Rb2VCl5Br (I4mm), Ta replacing vanadium (Ta_V), 1 out of 4; HSE12; density of states within about 0.4 eV of the Fermi level: 0.000 states/eV per atom; net spin moment of the cell: 4 μB; largest spin moment on one atom: 1.852 μB
Cr3Si-type triniobium aluminide, Li replacing Al (Li_Al), 6.25% Li substitution; DFT-HSE06 (remark: doubtful: the cells may differ in a second way, such as a distortion that only some of them made, so their differences needn't come from the stated change); density of states within about 0.4 eV of the Fermi level: 0.899 states/eV per atom
ordered BaMg0.5Zn1.5Si2 (P-4m2), K replacing Ba (K_Ba), 1 out of 8; DFT-r2SCAN (remark: doubtful); density of states within about 0.4 eV of the Fermi level: 0.244 states/eV per atom
YZr5N6 (C2/m), neutral vacancy on the Zr sublattice (V_Zr) (site 3 of 3), simulation box of 36 atoms; SG4; density of states within about 0.4 eV of the Fermi level: 0.250 states/eV per atom
La4PoTe3 (Pm-3m); DFT-r2SCAN; density of states within about 0.4 eV of the Fermi level: 0.702 states/eV per atom
La14InSn (P4/mmm), neutral vacancy on the La sublattice (V_La) (site 1 of 5), simulation box of 32 atoms; DFT-HSE06; density of states within about 0.4 eV of the Fermi level: 1.118 states/eV per atom
ZnGa8Al2 (P4/mmm), neutral vacancy on the Al sublattice (V_Al), simulation box of 33 atoms; DFT-r2SCAN; density of states within about 0.4 eV of the Fermi level: 0.363 states/eV per atom
Sc4PAsBi2 (P2/m); revTPSS; density of states within about 0.4 eV of the Fermi level: 0.329 states/eV per atom